DFT results

thiospinel Ti2CuS4 in Fd-3m by DFT-r2SCAN -> mean Bader effective charge QB of Cu 0.62 e, mean Bader effective charge QB of Ti 1.80 e, mean Bader effective charge QB of S -1.05 e
Al2AuAgLa in I-4m2 by DFT-r2SCAN -> mean Bader effective charge QB of La 1.56 e, mean Bader effective charge QB of Ag -1.19 e, mean Bader effective charge QB of Au -1.99 e, mean Bader effective charge QB of Al 0.82 e
Rh2CuIn in Fm-3m by DFT-r2SCAN -> mean Bader effective charge QB of Rh -0.46 e, mean Bader effective charge QB of Cu 0.19 e, mean Bader effective charge QB of In 0.73 e
AuZrHf2 in P4/mmm by DFT-r2SCAN -> mean Bader effective charge QB of Hf 0.48 e, mean Bader effective charge QB of Zr 0.58 e, mean Bader effective charge QB of Au -1.54 e